Simulation summary

| Crystal | Space group | Functional | Result |
|---|---|---|---|
| AgBiTeSe | #186 | r²SCAN shifted to the HSE06 gap + SOC | refractive index at 589 nm (across c) 3.86; refractive index at 589 nm (along c) 4.76 |
| EuNiF5 | C2/c | r²SCAN+U shifted to the HSE06 gap | refractive index at 589 nm (at 26° from c) 1.48; refractive index at 589 nm (at 26° from b) 1.49; refractive index at 589 nm (perpendicular to the bc plane) 1.75 |
| SrAgScSe₃ | #62 | r²SCAN shifted to the HSE06 gap | refractive index at 589 nm (along a) 2.90; refractive index at 589 nm (along b) 2.98; refractive index at 589 nm (along c) 3.05 |
| C₂₄H₃₄N₄NiS₄ | #2 | r²SCAN+rVV10 shifted to the HSE06 gap | refractive index at 589 nm (at 55° from b) 1.70; refractive index at 589 nm (at 42° from c) 1.76; refractive index at 589 nm (at 32° from a) 1.91 |
| Ag2FeNpO6 | C2/m | r²SCAN+U shifted to the HSE06 gap | refractive index at 589 nm (at 11° from a) 3.05; refractive index at 589 nm (at 6° from b) 3.15; refractive index at 589 nm (at 25° from c) 3.25 |
| ZnMnCl4 | P2/m | r²SCAN+U+rVV10 shifted to the HSE06 gap | refractive index at 589 nm (perpendicular to the ab plane) 1.84; refractive index at 589 nm (along b) 1.89; refractive index at 589 nm (along a) 1.89 |
| Sr3HgBr8 | R-3m | r²SCAN+rVV10 shifted to the HSE06 gap | refractive index at 589 nm (across c) 1.92; refractive index at 589 nm (along c) 1.89 |
| FeP₂O₇ | #9 | r²SCAN+U shifted to the HSE06 gap | refractive index at 589 nm (at 19° from a) 1.74; refractive index at 589 nm (at 37° from c) 2.19; refractive index at 589 nm (along b) 2.66 |
| LiAlS₂ | #33 | r²SCAN shifted to the HSE06 gap | refractive index at 589 nm (along a) 2.09; refractive index at 589 nm (along b) 2.08; refractive index at 589 nm (along c) 2.10 |
| LiFe(SO₄)₂ | #4 | r²SCAN+U shifted to the HSE06 gap | refractive index at 589 nm (at 16° from c) 1.81; refractive index at 589 nm (at 22° from a) 1.82; refractive index at 589 nm (along b) 1.82 |
| T-La₂CuO₄ | #139 | r²SCAN shifted to the HSE06 gap | refractive index at 589 nm (across c) 2.44; refractive index at 589 nm (along c) 2.13 |
| TaS2Br2 | P-1 | r²SCAN+rVV10 shifted to the HSE06 gap | refractive index at 589 nm (at 16° from c) 2.40; refractive index at 589 nm (at 56° from b) 2.57; refractive index at 589 nm (at 26° from a) 2.64 |
| Sc₂NiPtSb₂ | #6 | r²SCAN shifted to the HSE06 gap + SOC | refractive index at 589 nm (along b) 4.65; refractive index at 589 nm (along c) 4.73; refractive index at 589 nm (perpendicular to the bc plane) 4.76 |
| BaCu2SnSe4 | Ama2 | r²SCAN+rVV10 shifted to the HSE06 gap | refractive index at 589 nm (along a) 3.44; refractive index at 589 nm (along b) 3.16; refractive index at 589 nm (along c) 3.61 |
| FeGe2O4 | Imma | r²SCAN+U shifted to the HSE06 gap | refractive index at 589 nm (along a) 2.45; refractive index at 589 nm (along b) 2.46; refractive index at 589 nm (along c) 2.58 |
| ZnSb₂O(PO₄)₂ | #19 | r²SCAN shifted to the HSE06 gap | refractive index at 589 nm (along a) 1.80; refractive index at 589 nm (along b) 1.79; refractive index at 589 nm (along c) 1.83 |
| Ba₂Cu₂Te₄O₁₁Br₂ | #2 | r²SCAN shifted to the HSE06 gap | refractive index at 589 nm (perpendicular to the ab plane) 1.94; refractive index at 589 nm (at 36° from a) 2.10; refractive index at 589 nm (at 54° from b) 2.16 |
| Y₂MnO₂Se₂ | #12 | r²SCAN shifted to the HSE06 gap | refractive index at 589 nm (nearly perpendicular to the bc plane) 2.42; refractive index at 589 nm (along b) 2.65; refractive index at 589 nm (at 4° from c) 2.68 |
| PbHSe | #14 | r²SCAN shifted to the HSE06 gap + SOC | refractive index at 589 nm (along a) 2.68; refractive index at 589 nm (along c) 4.68; refractive index at 589 nm (along b) 5.12 |
| Li₂BiPuS₄ | #10 | r²SCAN shifted to the HSE06 gap | refractive index at 589 nm (perpendicular to the bc plane) 2.63; refractive index at 589 nm (along c) 2.77; refractive index at 589 nm (along b) 2.84 |
| Cs₃PdH₇ | #127 | r²SCAN shifted to the HSE06 gap | refractive index at 589 nm (across c) 1.87; refractive index at 589 nm (along c) 1.89 |
| KCeCdBr6 | P-31c | r²SCAN+U shifted to the HSE06 gap | refractive index at 589 nm (across c) 1.73; refractive index at 589 nm (along c) 1.70 |
| Ba2CeBr8 | C2/m | r²SCAN+rVV10 shifted to the HSE06 gap | refractive index at 589 nm (along a) 1.97; refractive index at 589 nm (along b) 2.02; refractive index at 589 nm (perpendicular to the ab plane) 2.08 |
| CuSeO₃ | #2 | r²SCAN shifted to the HSE06 gap | refractive index at 589 nm (at 27° from b) 1.93; refractive index at 589 nm (at 43° from c) 2.01; refractive index at 589 nm (at 27° from a) 2.17 |